Computed values

a-Ta2O5 slab with 4.7 surface OH per nm², reaction OH* + BuSH → SBu* + H2O (BuSH = butanethiol), surface cell area 1.27 nm²
functional: r2SCAN+rVV10
remark: one patch of a glass that a learned potential made; the slab has a lower form
Bader charge of the reacting Ta atom at the transition state: 2.92 e
Bader charge of the reacting O atom at the transition state: -1.22 e
Bader charge of the reacting S atom at the transition state: -0.46 e
Bader charge of the reacting H atom at the transition state: 0.44 e